Task: estimate the r2SCAN meta-GGA result for a Zn atom (bonded to 4 O at 1.93 to 2.00 Å) in low-density amorphous InGaZnO4 (5.53 g/cm³) (defect-free, quenched sample 5) (remark: such values missed their lab check; a learned potential made the glass).
Answer: ⁶⁷Zn quadrupolar coupling constant C_Q 20.7 MHz and ηQ 0.51